Simulation summary

| formula | symmetry | case | functional | remark | result |
|---|---|---|---|---|---|
| ordered Hf₀.₂₅Zr₀.₅Ti₀.₂₅O₂ | C222 | - | r2SCAN+rVV10 | doubtful: it includes the strain energy of another functional's geometry | ΔE_f -3.7 eV per atom |
| tetragonal BaO₂ | I4/mmm | (001)-oriented surface, film 6.9 angstroms in thickness | DFT (PBE) | doubtful: it includes the strain energy of another functional's geometry | specific surface energy 0.2 J/m2 |